## Ga4BNP4 in #160
PET-OMAD-S (machine-learned potential) results
single-crystal elastic constant C44: 51.56 GPa
Poisson's ratio (Voigt–Reuss–Hill average): 0.264
H_V (empirical estimate): 8.615 GPa
longitudinal acoustic velocity (polycrystalline average): 6.421 km s⁻¹
polycrystalline transverse sound velocity: 3.635 km s⁻¹
Debye temperature (elastic): 473.3 K

## AuIrTi4 in #123
PET-OMat-S (machine-learned potential) results
single-crystal elastic constant C44: 97.99 GPa
Poisson's ratio (Voigt–Reuss–Hill average): 0.317
longitudinal acoustic velocity (polycrystalline average): 4.801 km s⁻¹
polycrystalline transverse sound velocity: 2.485 km s⁻¹
Debye temperature (elastic): 325.9 K

## AlGa2PAs2 in #156
SevenNet-l3i5 (machine-learned potential) results
single-crystal elastic constant C44: 29.12 GPa
Poisson's ratio (Voigt–Reuss–Hill average): 0.286
H_V (empirical estimate): 5.028 GPa
longitudinal acoustic velocity (polycrystalline average): 5.114 km s⁻¹
polycrystalline transverse sound velocity: 2.797 km s⁻¹
Debye temperature (elastic): 328.5 K

## KInCl2 in R-3m
GGA-PBEsol results
single-crystal elastic constant C44: -3.92 GPa

## MoCaN2 in #194
PET-MAD-S 1.6 (machine-learned potential) results
single-crystal elastic constant C44: 155.4 GPa
Poisson's ratio (Voigt–Reuss–Hill average): 0.215
longitudinal acoustic velocity (polycrystalline average): 8.390 km s⁻¹
polycrystalline transverse sound velocity: 5.053 km s⁻¹
Debye temperature (elastic): 742.3 K

## YPdSn in P-62m
SevenNet-l3i5 (machine-learned potential) results
single-crystal elastic constant C44: 25.90 GPa
Poisson's ratio (Voigt–Reuss–Hill average): 0.394
longitudinal acoustic velocity (polycrystalline average): 3.875 km s⁻¹
polycrystalline transverse sound velocity: 1.618 km s⁻¹
Debye temperature (elastic): 194.1 K

## BaAu2In in R-3m
PET-OMat-S (machine-learned potential) results
single-crystal elastic constant C44: 13.77 GPa
Poisson's ratio (Voigt–Reuss–Hill average): 0.353
longitudinal acoustic velocity (polycrystalline average): 2.612 km s⁻¹
polycrystalline transverse sound velocity: 1.244 km s⁻¹
Debye temperature (elastic): 136.1 K

## Ga2Te5 in I4/m
r²SCAN results
single-crystal elastic constant C44: 16.02 GPa
Poisson's ratio (Voigt–Reuss–Hill average): 0.139
longitudinal acoustic velocity (polycrystalline average): 2.753 km s⁻¹
polycrystalline transverse sound velocity: 1.782 km s⁻¹
Debye temperature (elastic): 182.0 K

## Al3CuP2Se2 in #115
PET-OMAD-S (machine-learned potential) results
single-crystal elastic constant C44: 46.24 GPa
Poisson's ratio (Voigt–Reuss–Hill average): 0.301
longitudinal acoustic velocity (polycrystalline average): 5.836 km s⁻¹
polycrystalline transverse sound velocity: 3.112 km s⁻¹
Debye temperature (elastic): 376.2 K

## LiNaHgF6 in P312
SevenNet-0 (machine-learned potential) results
remark: doubtful: it relaxed to a cell whose proportions differ from the given one's by over 8%
single-crystal elastic constant C44: 6.53 GPa
Poisson's ratio (Voigt–Reuss–Hill average): 0.385
longitudinal acoustic velocity (polycrystalline average): 3.044 km s⁻¹
polycrystalline transverse sound velocity: 1.318 km s⁻¹
Debye temperature (elastic): 187.2 K

## CrLu2O6 in #121
PET-MAD-S 1.6 (machine-learned potential) results
single-crystal elastic constant C44: 26.68 GPa
Poisson's ratio (Voigt–Reuss–Hill average): 0.361
longitudinal acoustic velocity (polycrystalline average): 5.157 km s⁻¹
polycrystalline transverse sound velocity: 2.402 km s⁻¹
Debye temperature (elastic): 344.5 K

## PtCaBN in #129
PET-OMAD-S (machine-learned potential) results
single-crystal elastic constant C44: 58.00 GPa
Poisson's ratio (Voigt–Reuss–Hill average): 0.300
longitudinal acoustic velocity (polycrystalline average): 5.408 km s⁻¹
polycrystalline transverse sound velocity: 2.891 km s⁻¹
Debye temperature (elastic): 405.7 K

## RhW2C in #194
MACE-MPA-0 (machine-learned potential) results
single-crystal elastic constant C44: 126.1 GPa
Poisson's ratio (Voigt–Reuss–Hill average): 0.318
longitudinal acoustic velocity (polycrystalline average): 4.899 km s⁻¹
polycrystalline transverse sound velocity: 2.531 km s⁻¹
Debye temperature (elastic): 361.8 K

## ZnNiPtCd in #119
PET-OMat-S (machine-learned potential) results
single-crystal elastic constant C44: 53.93 GPa
Poisson's ratio (Voigt–Reuss–Hill average): 0.369
longitudinal acoustic velocity (polycrystalline average): 4.025 km s⁻¹
polycrystalline transverse sound velocity: 1.835 km s⁻¹
Debye temperature (elastic): 249.4 K

## TiWHfN3 in #164
PET-OMAD-S (machine-learned potential) results
single-crystal elastic constant C44: 185.3 GPa
Poisson's ratio (Voigt–Reuss–Hill average): 0.337
longitudinal acoustic velocity (polycrystalline average): 5.967 km s⁻¹
polycrystalline transverse sound velocity: 2.961 km s⁻¹
Debye temperature (elastic): 455.9 K

## Zr3Ba4O10 in #139
MACE-MPA-0 (machine-learned potential) results
single-crystal elastic constant C44: 55.57 GPa
Poisson's ratio (Voigt–Reuss–Hill average): 0.274
longitudinal acoustic velocity (polycrystalline average): 6.066 km s⁻¹
polycrystalline transverse sound velocity: 3.387 km s⁻¹
Debye temperature (elastic): 442.5 K

## In4AlN5 in R3m
GGA-PBEsol results
single-crystal elastic constant C44: 48.73 GPa
Poisson's ratio (Voigt–Reuss–Hill average): 0.324
H_V (empirical estimate): 8.722 GPa
longitudinal acoustic velocity (polycrystalline average): 5.892 km s⁻¹
polycrystalline transverse sound velocity: 3.007 km s⁻¹
Debye temperature (elastic): 411.7 K

## CuHf4GeN2 in #187
MACE-MPA-0 (machine-learned potential) results
single-crystal elastic constant C44: 60.33 GPa
Poisson's ratio (Voigt–Reuss–Hill average): 0.327
longitudinal acoustic velocity (polycrystalline average): 4.327 km s⁻¹
polycrystalline transverse sound velocity: 2.192 km s⁻¹
Debye temperature (elastic): 295.3 K

## Ga3BN2P2 in #115
MACE-MPA-0 (machine-learned potential) results
single-crystal elastic constant C44: 66.68 GPa
Poisson's ratio (Voigt–Reuss–Hill average): 0.265
H_V (empirical estimate): 7.812 GPa
longitudinal acoustic velocity (polycrystalline average): 5.899 km s⁻¹
polycrystalline transverse sound velocity: 3.334 km s⁻¹
Debye temperature (elastic): 460.0 K

## ZnAuSrSi2 in #119
SevenNet-l3i5 (machine-learned potential) results
single-crystal elastic constant C44: 28.41 GPa
Poisson's ratio (Voigt–Reuss–Hill average): 0.360
longitudinal acoustic velocity (polycrystalline average): 3.903 km s⁻¹
polycrystalline transverse sound velocity: 1.824 km s⁻¹
Debye temperature (elastic): 226.8 K

## Sn2CdPb2S5 in #166
GGA-PBEsol results
single-crystal elastic constant C44: 33.33 GPa
Poisson's ratio (Voigt–Reuss–Hill average): 0.322
longitudinal acoustic velocity (polycrystalline average): 3.907 km s⁻¹
polycrystalline transverse sound velocity: 2.003 km s⁻¹
Debye temperature (elastic): 232.7 K

## In3Ga3AlP7 in R3m
PET-MAD-S 1.6 (machine-learned potential) results
single-crystal elastic constant C44: 34.39 GPa
Poisson's ratio (Voigt–Reuss–Hill average): 0.271
H_V (empirical estimate): 5.858 GPa
longitudinal acoustic velocity (polycrystalline average): 5.427 km s⁻¹
polycrystalline transverse sound velocity: 3.043 km s⁻¹
Debye temperature (elastic): 356.8 K

## Ca2CuZn6 in P-3m1
SevenNet-l3i5 (machine-learned potential) results
single-crystal elastic constant C44: 23.43 GPa
Poisson's ratio (Voigt–Reuss–Hill average): 0.387
longitudinal acoustic velocity (polycrystalline average): 3.743 km s⁻¹
polycrystalline transverse sound velocity: 1.606 km s⁻¹
Debye temperature (elastic): 203.9 K

## In2CdSiP4 in #121
PET-OMAD-S (machine-learned potential) results
single-crystal elastic constant C44: 45.64 GPa
highest Gamma-point phonon wavenumber of the calculated cell: 451.3 1/cm
Poisson's ratio (Voigt–Reuss–Hill average): 0.295
longitudinal acoustic velocity (polycrystalline average): 5.166 km s⁻¹
polycrystalline transverse sound velocity: 2.786 km s⁻¹
Debye temperature (elastic): 325.0 K

## CuW2 in #164
EAM (force field) results
single-crystal elastic constant C44: 88.65 GPa
Poisson's ratio (Voigt–Reuss–Hill average): 0.308
longitudinal acoustic velocity (polycrystalline average): 4.721 km s⁻¹
polycrystalline transverse sound velocity: 2.488 km s⁻¹
Debye temperature (elastic): 333.7 K

## BiNaSe2 in #160
PET-OMAD-S (machine-learned potential) results
single-crystal elastic constant C44: 9.30 GPa
Poisson's ratio (Voigt–Reuss–Hill average): 0.309
longitudinal acoustic velocity (polycrystalline average): 2.999 km s⁻¹
polycrystalline transverse sound velocity: 1.576 km s⁻¹
Debye temperature (elastic): 175.0 K

## CoCu4Sn in F-43m
HSE results
remark: not the ground state
single-crystal elastic constant C44: 37.29 GPa
Poisson's ratio (Voigt–Reuss–Hill average): 0.351
longitudinal acoustic velocity (polycrystalline average): 4.271 km s⁻¹
polycrystalline transverse sound velocity: 2.044 km s⁻¹
Debye temperature (elastic): 284.1 K

## SnPd3Mg2 in #164
PET-OMat-S (machine-learned potential) results
single-crystal elastic constant C44: 26.83 GPa
Poisson's ratio (Voigt–Reuss–Hill average): 0.364
longitudinal acoustic velocity (polycrystalline average): 4.235 km s⁻¹
polycrystalline transverse sound velocity: 1.957 km s⁻¹
Debye temperature (elastic): 255.8 K

## Zn2Ni6N in #123
SevenNet-0 (machine-learned potential) results
single-crystal elastic constant C44: 62.85 GPa
Poisson's ratio (Voigt–Reuss–Hill average): 0.365
longitudinal acoustic velocity (polycrystalline average): 5.648 km s⁻¹
polycrystalline transverse sound velocity: 2.602 km s⁻¹
Debye temperature (elastic): 392.3 K

## Al3In2P2As3 in #160
GFN1-xTB (tight binding) results
single-crystal elastic constant C44: 6.18 GPa
Poisson's ratio (Voigt–Reuss–Hill average): 0.394
H_V (empirical estimate): 2.197 GPa
longitudinal acoustic velocity (polycrystalline average): 4.441 km s⁻¹
polycrystalline transverse sound velocity: 1.855 km s⁻¹
Debye temperature (elastic): 218.2 K

## Cd3MgSTe3 in P3m1
PET-MAD-S 1.6+D3(BJ) (machine-learned potential) results
single-crystal elastic constant C44: 7.64 GPa
Poisson's ratio (Voigt–Reuss–Hill average): 0.385
longitudinal acoustic velocity (polycrystalline average): 3.335 km s⁻¹
polycrystalline transverse sound velocity: 1.443 km s⁻¹
Debye temperature (elastic): 153.6 K

## GaMnTi in #107
PET-OMat-S (machine-learned potential) results
single-crystal elastic constant C44: 80.87 GPa
Poisson's ratio (Voigt–Reuss–Hill average): 0.293
longitudinal acoustic velocity (polycrystalline average): 5.985 km s⁻¹
polycrystalline transverse sound velocity: 3.239 km s⁻¹
Debye temperature (elastic): 448.3 K